Calculated properties

Q: What does r2SCAN meta-GGA give for TiMoRh6 (No. 123)?
A: The DOS(EF) is 0.50 per eV per atom.